- FeSiO3 (space group C2/c, No. 15): HSE sizes of the largest moments within atomic spheres (Fe) 3.52 μB
- CaCoF5 (space group Cm, No. 8): HSE sizes of the largest moments within atomic spheres (Co) 3.14 μB, sizes of the largest moments within atomic spheres (F) 0.17 μB
- Rb2MnSnBr6 (space group Fm-3m): HSE sizes of the largest moments within atomic spheres (Mn) 4.51 μB
- CsNaFeBr4 (space group P-1, No. 2): HSE sizes of the largest moments within atomic spheres (Fe) 3.52 μB
- LiMgPdF6 (space group P4_2nm, No. 102): HSE sizes of the largest moments within atomic spheres (Pd) 0.62 μB
- NiPS (space group P2_1/c, No. 14): HSE sizes of the largest moments within atomic spheres (Ni) 1.03 μB
- Ba2CuAuO4 (space group P4/mmm, No. 123): HSE sizes of the largest moments within atomic spheres (Cu) 0.55 μB, sizes of the largest moments within atomic spheres (O) 0.18 μB, sizes of the largest moments within atomic spheres (Au) 0.12 μB
- Fe3V(PO4)6 (space group R3, No. 146): HSE sizes of the largest moments within atomic spheres (Fe) 4.10 μB, sizes of the largest moments within atomic spheres (O) 0.29 μB
- Ni5PdTe8 (space group F-43m, No. 216): HSE sizes of the largest moments within atomic spheres (Ni) 0.78 μB, sizes of the largest moments within atomic spheres (Pd) 0.17 μB
- Fr2Fe2Cl7 (space group Cm): HSE sizes of the largest moments within atomic spheres (Fe) 3.93 μB, sizes of the largest moments within atomic spheres (Cl) 0.15 μB
- Sr2Cu(PO4)2 (space group C2/m, No. 12): HSE sizes of the largest moments within atomic spheres (Cu) 0.76 μB
- quadruple perovskite YCu3Fe4O12 (space group Im-3, No. 204): HSE sizes of the largest moments within atomic spheres (Fe) 3.97 μB